DFT results

Compound & Space group & Functional & Bulk modulus [GPa] \\
\hline
Lu2SeS2 & Fddd & r2SCAN+rVV10 & 57 \\
GdTiNbO6 & Pna21 & DFT (r2SCAN) & 185 \\